First-principles data

1. 4H-SiC (P63mc), Cl on C's site, 4H polytype, charge +3, on the C site with 4 Si at 1.89 Å: DFT (r2SCAN) (remark: such values missed their lab check) carbon 1s initial-state chemical shift in binding energy, referenced to the perfect lattice and averaged over the 7 atoms in the lower-valued of 2 distinct sets lying 3.1 Å from the centre of the defect 1.36 eV, mean C 1s BE shift vs. defect-free bulk in the initial-state approximation (2 atoms 3.1 Å from the defect centre, higher-valued of 2 groups at this distance) 1.39 eV, initial-state C 1s core-level binding-energy shift relative to the perfect crystal, averaged over 3 atoms 3.2 Å from the defect center 1.39 eV